Crystal & Symmetry & Case & Theory & Theoretical bandgap energy [eV] \\
\hline
trigonal cesium lithium sulfide CsLi$_3$S$_2$ & P$\bar{3}$m1 & -2% (0001) biaxial strain & r2SCAN & 3.11 \\
monoclinic Nb$_2$NAsO & P2/m & under 2 GPa & WC & 0.00 \\